Computed values

## CuAu₂ (0 0 1) surface [I4/mmm, No. 139], 11.4 Å thick
DFT (PBEsol) results
calculated E_gap: 0.00 eV